Computed values

Within HSE, RbCuSe4 (P2_12_12_1) is found to have a calculated band gap E_g of 1.8 eV.

Within r2SCAN+rVV10, the (110) surface plane of Sc5Te4 (I4/m) is found to have a WF of 3.2 eV.